DFT results

Calculations on V5Nb3 (space group P4/mmm) (on the lattice of V5Mo3) with PBEsol yield a D(E) averaged from about 0.2 eV below to about 0.2 eV above EF of 1.494 states/eV per atom.
Calculations on Mg5Y3 intermetallic (space group I4/mmm) (on the lattice of Mg5Sc3) with PBEsol yield a D(E) averaged from about 0.2 eV below to about 0.2 eV above EF of 0.770 states/eV per atom.
Calculations on tantalum titanium silicide (TaTiSi) (space group P4/nmm) (on the lattice of ZrTiSi) with mBEEF yield a D(E) averaged from about 0.2 eV below to about 0.2 eV above EF of 0.530 states/eV per atom.
With r2SCAN, we obtain for tin telluride (Sn7Te) (space group Fm-3m) a D(E) averaged from about 0.2 eV below to about 0.2 eV above EF of 0.622 states/eV per atom, an elastic constant C11 of 41.89 GPa, an elastic constant C12 of 50.66 GPa and an elastic constant C44 of 10.36 GPa.